Computed values

orthorhombic Ti2VIr2CoAl2 (space group I222, no. 23) was studied in PET-OMat-S (machine-learned potential), where its transverse speed of sound in a polycrystal equals 3.162 km/s and its elastic Debye temperature equals 434.4 K.
Within DFT-HSE06, Mo2Ag2NiAl3 (space group P4mm) is found to have a transverse speed of sound in a polycrystal of 2.779 km/s and an elastic Debye temperature of 373.1 K.
Within DFT-PBEsol, Rb2Hg3Pb2S8 (space group P-1) is found to have a transverse speed of sound in a polycrystal of 1.157 km/s and an elastic Debye temperature of 126.7 K.
Within DFT-r2SCAN, monoclinic BeCdHgS3 (space group Cm, no. 8) is found to have a transverse speed of sound in a polycrystal of 2.156 km/s and an elastic Debye temperature of 259.8 K.